| Compound | System | Functional | Remark | Result |
|---|---|---|---|---|
| α-cristobalite SiO2(101) with 4.9 single silanols per nm² | reaction Al-O-H* + GaMe3 → Al-O-GaMe2* + CH4 (next cycle's ligand exchange; following O-H* + AlMe3 → O-AlMe2* + CH4 and then O-AlMe2* + H2O → O-AlMe(OH)* + CH4 and then O-AlMe(OH)* + H2O → O-Al(OH)2* + CH4; the grafted Al is bonded to one O and one OH of the surface), 1.63 nm² cell | r²SCAN+rVV10 | the reference surface relaxed to a lower form; the starting fragment isn't quite the equation's | pre-reaction HOMO level of the slab relative to E_vac -7.58 eV; energy of the slab's lowest unoccupied state relative to the vacuum level before reaction -1.37 eV; change in the slab's outward dipole per supercell on going from the initial surface to the saddle point 0.14 e Å |
| β-Si₃N₄(0001) with NH₂ at 6.0 × 10¹⁴ cm⁻² and NH at 6.0 × 10¹⁴ cm⁻² | reaction N-H* + BEt3 → N-BEt2* + C2H6 (first ligand exchange), lateral cell size 1.50 nm² | r²SCAN+rVV10 | - | E_HOMO (slab, vs. vacuum, after reaction, any gas product removed) -4.59 eV; slab LUMO energy relative to vacuum after the reaction step (any gaseous product removed) -0.69 eV; Δμ_⊥ per cell after the step vs. the surface before it (positive outward, any gas product removed) -0.29 e Å |